Computed values

When hexagonal AlRuU [P-62m, #189] is calculated with DFT-r2SCAN, the resistivity × MFP, worst axis is 24.9 ×10⁻¹⁶ Ω m² and the spin polarization of the current is -52 %.
When monoclinic Ga2Zn3Y2 [C2/m, #12] is calculated with DFT-r2SCAN, the elastic stiffness C11 is 159 GPa, the elastic stiffness C12 is 50.9 GPa, the elastic stiffness C13 is 32.8 GPa, the elastic stiffness C22 is 161 GPa, the elastic stiffness C23 is 44.7 GPa and the elastic stiffness C33 is 156 GPa.
We ran DFT-r2SCAN on trigonal ZnRa3Ge2O8 [P-3m1, #164] and found that its hole eff. mass (ab plane) is 7.1 m_e and its hole effective mass along the c axis is 2.2 m_e.
We ran DFT-r2SCAN on orthorhombic RuZrB4 [Pbam, #55] and found that its Im ε_inter at ħω = 3 eV is 15 and its Im ε_inter at ħω = 5 eV is 9.9.
We ran DFT-r2SCAN on tetragonal Ni12Mn3Ta [P4/mmm, #123] and found that its DOS at the Fermi level is 0.55 per eV per atom.
When Na2PoCl6 [Pnnm] is calculated with r²SCAN+rVV10, the Po–Cl nearest-neighbor distance is 2.61 Å and the Na–Cl nearest-neighbor distance is 2.75 Å.
We ran DFT-r2SCAN on orthorhombic FeMn2S4 [Imma, #74] and found that its Mn 3d orbital occupancy per atom is 5.2, its DOS-weighted average of E − E_F over occupied Mn 3d states is -3.48 eV, its Fe 3d orbital occupancy per atom is 6.1, its DOS-weighted average of E − E_F over occupied Fe 3d states is -4.40 eV, its S 3p orbital occupancy per atom is 4.9 and its DOS-weighted average of E − E_F over occupied S 3p states is -3.59 eV.
When tetragonal VTaAg6Se8 [P-4m2, #115] is calculated with r²SCAN+rVV10, the heat of formation is -0.4 eV atom⁻¹.
We ran r²SCAN+SOC on monoclinic LuBaF5 [C2/c, #15] and found that its r2SCAN-calculated gap including spin-orbit effects is 7.14 eV.
When tetragonal AlSmGe [I4_1md, #109] is calculated with DFT-r2SCAN, the Im ε_inter at ħω = 0.5 eV is 60, the Im ε_inter at ħω = 0.75 eV is 55, the Im ε_inter at ħω = 1 eV is 44, the Im ε_inter at ħω = 1.25 eV is 28, the Im ε_inter at ħω = 1.5 eV is 25 and the Im ε_inter at ħω = 2 eV is 21.
When orthorhombic AlGa5Mg6 [Immm, #71] is calculated with DFT-r2SCAN, the reflectivity for light of wavelength 450 nm is 78 %, the reflectivity for light of wavelength 550 nm is 71 %, the reflectivity for light of wavelength 633 nm is 74 % and the reflectivity for light of wavelength 650 nm is 75 %.
When rhombohedral Sn2Pd4YLa [R-3m, #166] is calculated with DFT-r2SCAN, the average La Bader charge is 1.58 e, the average Y Bader charge is 1.74 e, the average Pd Bader charge is -0.87 e and the average Sn Bader charge is 0.09 e.
When monoclinic La3AsN [C2/m, #12] is calculated with r²SCAN+rVV10, the bulk modulus is 52 GPa.
We ran r²SCAN+rVV10 on tetragonal SnGe2As4 [P-42m, #111] and found that its linear pressure coefficient of E_g is -51.6 meV/GPa, its calculated V(dE_g/dV) is 2.73 eV, its calculated dE_g^dir/d ln V is 2.73 eV and its bulk modulus under hydrostatic loading is 52.9 GPa.
When CaRh2GeP [I4mm] is calculated with DFT-r2SCAN, the elastic stiffness C11 is 216 GPa, the elastic stiffness C12 is 82.7 GPa, the elastic stiffness C13 is 87.5 GPa, the elastic stiffness C33 is 166 GPa, the elastic stiffness C44 is 67.7 GPa and the elastic stiffness C66 is 95.3 GPa.
We ran DFT-r2SCAN on rhombohedral ZnAu2Y4 [R-3m, #166] and found that its DOS at the Fermi level is 0.58 per eV per atom.
We ran DFT-HSE06 on monoclinic CuBiO3 [P2_1/c, #14] and found that its calculated band gap E_g is 1.8 eV.
We ran r²SCAN+rVV10 on hexagonal BiNa2Cs4As [P-6m2, #187] and found that its calculated SOC-corrected minimum direct gap is 0.16 eV.
When tetragonal Mg14CuYO16 [P4/mmm, #123] is calculated with DFT-r2SCAN, the ⟨V_Bader⟩(Y) is 11.0 Å^3, the ⟨V_Bader⟩(Cu) is 10.7 Å^3, the ⟨V_Bader⟩(Mg) is 4.6 Å^3 and the ⟨V_Bader⟩(O) is 14.3 Å^3.
We ran r²SCAN+rVV10 on hexagonal RbCmS2 [P6_3/mmc, #194] and found that its average Rb Bader charge is 0.80 e, its average QTAIM charge on Cm is 1.86 e and its average S Bader charge is -1.33 e.
We ran DFT-r2SCAN on monoclinic ZnY2O4 [C2/m, #12] and found that its energy spacing of the two uppermost valence bands is 0.21 eV.
When monoclinic VAsO2Cl [P2_1/m, #11] is calculated with r²SCAN+U, the splitting between the top valence band and the next same-spin band is 0.06 eV.
We ran DFT-r2SCAN on tetragonal YLaS2F2 [P4mm, #99] and found that its La 5d orbital occupancy per atom is 1.5, its La 5d-band center vs. VBM (occupied states) is -3.65 eV, its La 4f orbital occupancy per atom is 0.2, its La 4f-band center vs. VBM (occupied states) is -2.34 eV, its Y 4d orbital occupancy per atom is 1.4 and its Y 4d-band center vs. VBM (occupied states) is -3.54 eV.
We ran DFT-r2SCAN on V5Ru2Rh [I4/mmm] and found that its orbital-resolved DOS at E_F for V 3d (eV⁻¹ per V atom) is 1.14, its orbital-resolved DOS at E_F for Ru 4d (eV⁻¹ per Ru atom) is 0.34 and its orbital-resolved DOS at E_F for Rh 4d (eV⁻¹ per Rh atom) is 0.80.
When monoclinic HgRbCsCl4 [P2_1/m, #11] is calculated with r²SCAN+rVV10 shifted to the HSE06 gap, the refractive index (589 nm, 50° from c) is 1.74, the n (E ∥ b, λ = 589 nm) is 1.76 and the n (λ = 589 nm, E at 27° to a) is 1.77.
We ran r²SCAN+rVV10 on BiCu2InSe4 [I-42m] (remark: elastically unstable) and found that its elastic stiffness C11 is 67.1 GPa, its elastic stiffness C12 is 55.3 GPa, its elastic stiffness C13 is 52.6 GPa, its elastic stiffness C33 is 70.4 GPa, its elastic stiffness C44 is -12.5 GPa and its elastic stiffness C66 is 14.1 GPa.
We ran DFT-r2SCAN on orthorhombic AlNiCa [Pnma, #62] and found that its intraband plasma frequency is 3.76 eV, its rms band velocity at the Fermi level is 4.52 ×10⁵ m/s, its electrical resistivity times electron MFP is 16.5 ×10⁻¹⁶ Ω m², its min. plasma freq. is 2.44 eV, its max. plasma freq. is 4.83 eV and its ρλ product along the best axis is 9.95 ×10⁻¹⁶ Ω m².
We ran DFT-r2SCAN on tetragonal Zn4RuNi5 [P4/mmm, #123] and found that its lightness (L*) is 84, its redness (a*) is -1, its CIELAB b* is 6 and its CIELAB chroma is 6.
When orthorhombic IrRhCa2N2 [Pmmm, #47] is calculated with DFT-r2SCAN, the resistivity × MFP, worst axis is 34.1 ×10⁻¹⁶ Ω m².
When tetragonal GaAgI4 [I-4, #82] is calculated with r²SCAN+rVV10, the DOS effective mass m_d* of the conduction band is 2.5 m_e, the N_c at room temperature is 9.9e+19 cm^-3, the energy separation between the two lowest conduction bands is 1.39 eV, the hole effective mass m_p* is 1.4 m_e, the hole DOS effective mass is 3.3 m_e and the N_v at room temperature is 1.5e+20 cm^-3.
When V3Co5 [Cmmm] is calculated with DFT-r2SCAN, the ⟨V_Bader⟩(V) is 9.4 Å^3 and the ⟨V_Bader⟩(Co) is 12.7 Å^3.
We ran DFT-r2SCAN on tetragonal Zn4AuPt5 [P4/mmm, #123] and found that its reflectivity for light of wavelength 450 nm is 53 %, its reflectivity for light of wavelength 550 nm is 59 %, its reflectivity for light of wavelength 633 nm is 62 % and its reflectivity for light of wavelength 650 nm is 63 %.